Computed values

monoclinic ZrO2 in P21/c, H on O's site, threefold O site, charge +1, no free-carrier scattering, 1e20 defects/cm³, averaged over directions
functional: HSE06 (partly with r2SCAN force constants) + T-matrix and Boltzmann transport
remark: the same calculation in r2SCAN missed its lab check on dopants that give free carriers; the defect's scattering is probably a little low; the host's anharmonic force constants fit less well than usual
κ_lat(200 K): 16.9 W m-1 K-1
κ_lat(400 K): 7.92 W m-1 K-1
κ_lat(600 K): 5.48 W m-1 K-1

gas-phase dissociative ionization e⁻ + RhMeCl2 → RhCl2 + CH3⁺ + 2 e⁻
functional: ωB97M-V//ωB97X-D3(BJ)
remark: not checked against measurements; a ground state's spin is unsure
0 K thermochemical limit for the reaction: 11.59 eV

α-quartz silicon(IV) oxide, complex formed by a substitutional Mg impurity at the Si site and a substitutional S impurity at the O site, charge +2, atom: O with 1 S at 1.60 Å and 1 Si at 1.72 Å, 1.5 Å from the defect
functional: r2SCAN
ground-state q_Bader(O): -1.37 e
Δq_Bader(O) relative to the pristine bulk: 0.25 e

AlH3(N(CH3)3)* on mixed Al/Co-terminated CoAl(110)
functional: rev-vdW-DF2
remark: this method missed its lab check
binding energy to the surface (negative if bound): -3.44 eV
E_form using solid Al and CH4, NH3 and H2 gases as references: -0.84 eV